Computed values

compound & space group & functional & result \\
\hline
ordered Rb$_{0.5}$K$_{1.5}$AgBi & Pm, No. 6 & r2SCAN+rVV10 shifted to the HSE06 gap & refractive index in the long-wavelength limit 2.84; clamped-ion dielectric permittivity ε(∞) 8.04; real part of the complex refractive index at 589 nm 4.32; long-wavelength birefringence 0.604; Δn(589 nm) 1.540; lowest photon energy with direct absorption coefficient α$_{dir}$ ≥ 1 μm⁻¹ 1.82 eV \\
CaMoF$_{6}$ & C2/m, No. 12 & r2SCAN+U shifted to the HSE06 gap & refractive index in the long-wavelength limit 1.47; clamped-ion dielectric permittivity ε(∞) 2.16; real part of the complex refractive index at 589 nm 1.48; long-wavelength birefringence 0.028; Δn(589 nm) 0.033; lowest photon energy with direct absorption coefficient α$_{dir}$ ≥ 1 μm⁻¹ 4.60 eV \\
CaZn$_{2}$Ti$_{8}$O$_{19}$ & P1, No. 1 & r2SCAN shifted to the HSE06 gap & refractive index in the long-wavelength limit 2.24; clamped-ion dielectric permittivity ε(∞) 5.03; real part of the complex refractive index at 589 nm 2.32; long-wavelength birefringence 0.055; Δn(589 nm) 0.058; Abbe coefficient 22 \\
AuSbSe & C2/c, No. 15 & r2SCAN+rVV10 shifted to the HSE06 gap & refractive index in the long-wavelength limit 4.98; clamped-ion dielectric permittivity ε(∞) 24.8; real part of the complex refractive index at 589 nm 4.42; long-wavelength birefringence 0.725; Δn(589 nm) 0.105; lowest photon energy with direct absorption coefficient α$_{dir}$ ≥ 1 μm⁻¹ 0.82 eV \\